Simulation summary

Within PET-MAD-S 1.6 (machine-learned potential), HfZrCN (#123) (P = 3 GPa) is found to have a volume per atom of 12.2 A^3/atom.